monoclinic HfO2 (space group P21/c), Tc on Hf's site, charge -2, spin 1/2, about C1 symmetry, nucleus: O with 3 Hf at 2.10 to 2.19 Å and 1 Tc at 2.33 Å, 2.33 Å from the atom with the most spin by HSE06 hybrid DFT → isotropic part of the ¹⁷O hyperfine tensor -8.40 MHz, ¹⁷O anisotropic hfi parameter (A∥ − a)/2 -1.64 MHz, electric quadrupole interaction constant eQV_zz/h of O-17 -1.04 MHz, quadrupolar asymmetry parameter ηQ 0.48, spin-up minus spin-down electron count in the atom's Voronoi cell 0.010 electrons, integrated s spin density inside the atomic PAW sphere 0.001 electrons
α-aluminum oxide, Y_Al-V_Al complex, charge 0, spin 1/2, about C1 symmetry, nucleus: O with 3 Al at 1.87 to 1.98 Å, with the most spin by PBEsol on HSE06 geometries (remark: a lower, rearranged state exists) → isotropic part of the ¹⁷O hyperfine tensor -26.2 MHz, ¹⁷O anisotropic hfi parameter (A∥ − a)/2 -86.4 MHz, electric quadrupole interaction constant eQV_zz/h of O-17 -7.84 MHz, spin-up minus spin-down electron count in the atom's Voronoi cell 0.563 electrons
ordered Hf0.5Zr0.5O2 (space group Pc), F_O-Ti_Hf complex, polar orthorhombic phase, Hf and Zr in alternate (001) planes, charge 0, spin 1/2, on the O site with 2 Hf and 1 Zr at a mean 2.11 Å, about C1 symmetry, nucleus: O with 1 Ti at 2.10 Å, 2 Zr at 2.12 to 2.25 Å and 1 Hf at 2.21 Å, 2.1 Å from the atom with the most spin by HSE06 hybrid DFT → isotropic part of the ¹⁷O hyperfine tensor 2.71 MHz, ¹⁷O anisotropic hfi parameter (A∥ − a)/2 -2.19 MHz, electric quadrupole interaction constant eQV_zz/h of O-17 -0.85 MHz, quadrupolar asymmetry parameter ηQ 0.42, spin-up minus spin-down electron count in the atom's Voronoi cell 0.017 electrons, atomic p spin population ρp (PAW sphere) 0.002 electrons
α-quartz silicon dioxide (space group P3_221), C_O-Cu_i complex, charge +2, spin 1/2, about C1 symmetry, nucleus: O with 2 Si at 1.60 to 1.61 Å, 2.67 Å from the atom with the most spin by HSE06 hybrid DFT (remark: may be spin-contaminated) → isotropic part of the ¹⁷O hyperfine tensor -22.7 MHz, ¹⁷O anisotropic hfi parameter (A∥ − a)/2 -5.08 MHz, electric quadrupole interaction constant eQV_zz/h of O-17 -4.95 MHz, quadrupolar asymmetry parameter ηQ 0.13, spin-up minus spin-down electron count in the atom's Voronoi cell 0.035 electrons, integrated s spin density inside the atomic PAW sphere 0.003 electrons
monoclinic gallium(III) oxide, Al_Ga-Ti_Ga complex, charge 0, spin 1/2, on the Ga site with 6 O at a mean 2.00 Å and the Ga site with 6 O at a mean 2.00 Å, about C1 symmetry, nucleus: O with 2 Ga at 1.82 to 1.93 Å and 1 Ti at 2.01 Å, 2.01 Å from the atom with the most spin by PBEsol on HSE06 geometries → isotropic part of the ¹⁷O hyperfine tensor 0.64 MHz, ¹⁷O anisotropic hfi parameter (A∥ − a)/2 -1.75 MHz, spin-up minus spin-down electron count in the atom's Voronoi cell 0.014 electrons
cubic yttria (space group Ia-3), V_O-V_Y complex, charge -2, spin 1/2, on the Y site with 6 O at a mean 2.28 Å, about C1 symmetry, nucleus: O with 4 Y at 2.22 to 2.34 Å, 4.29 Å from the atom with the most spin by DD-PBE0 on HSE06 geometries → isotropic part of the ¹⁷O hyperfine tensor -11.0 MHz, ¹⁷O anisotropic hfi parameter (A∥ − a)/2 -2.49 MHz, spin-up minus spin-down electron count in the atom's Voronoi cell 0.047 electrons
hafnon (hafnium orthosilicate), F_O-V_Hf complex, charge 0, spin 1/2, about C1 symmetry, nucleus: O with 1 Si at 1.61 Å and 2 Hf at 2.13 to 2.27 Å, 2.73 Å from the atom with the most spin by r2SCAN on HSE06 geometries (remark: this charge is never the stable one; in a test radical the isotropic part was over 25% off the all-electron value) → isotropic part of the ¹⁷O hyperfine tensor -3.08 MHz, ¹⁷O anisotropic hfi parameter (A∥ − a)/2 -6.25 MHz
cubic indium(III) oxide, N_O-Zn_In complex, charge +2, spin 1, on the In site with 6 O at a mean 2.19 Å, about C1 symmetry, nucleus: O with 1 N at 1.26 Å, 1.26 Å from the atom with the most spin by HSE06 hybrid DFT → isotropic part of the ¹⁷O hyperfine tensor -27.3 MHz, ¹⁷O anisotropic hfi parameter (A∥ − a)/2 26.3 MHz, electric quadrupole interaction constant eQV_zz/h of O-17 -7.45 MHz, quadrupolar asymmetry parameter ηQ 0.01, spin-up minus spin-down electron count in the atom's Voronoi cell 0.575 electrons, integrated s spin density inside the atomic PAW sphere 0.009 electrons